Simulation summary

## hydrogen interstitial (H_i) in amorphous In-Mg oxide with In:Mg = 5:1, mean over samples
HISS results
remark: a learned potential made the glass; the activation energy is too high, to judge by measurements on In-Ga-Zn oxides
long-range migration barrier from the deepest site (charge +1): 1.39 eV

## hydrogen interstitial (H_i) in amorphous In-Hf oxide with In:Hf = 5:1, 155-atom sample no. 6
DD-PBE0 results
remark: a learned potential made the glass; the activation energy is too high, to judge by measurements on In-Ga-Zn oxides
long-range migration barrier from the deepest site (charge +1): 1.60 eV

## interstitial H in amorphous In-Sn oxide (In:Sn = 5:1), 155-atom sample no. 3
DD-PBE0 results
remark: a learned potential made the glass; the activation energy is too high, to judge by measurements on In-Ga-Zn oxides
long-range migration barrier from the deepest site (charge +1): 1.43 eV

## H_i in a-In-Ga-Mg-O (In:Ga:Mg = 1:1:1), 154-atom sample no. 6
r²SCAN results
remark: a learned potential made the glass; the activation energy is too high, to judge by measurements on In-Ga-Zn oxides
long-range migration barrier from the deepest site (charge +1): 1.34 eV

## H_i in a-In-Al-Zn-O (In:Al:Zn = 3:1:2), 154-atom sample no. 3
HSE06 (relaxed in HSE06) results
remark: a learned potential made the glass; the activation energy is too high, to judge by measurements on In-Ga-Zn oxides
long-range migration barrier from the deepest site (charge +1): 1.56 eV